Calculated properties

* orthorhombic V$_2$O$_5$ in Pmmn, No. 59: HSE06, on the structure from r2SCAN+U electronic permittivity in HSE06 4.51 [measured: electronic permittivity 4]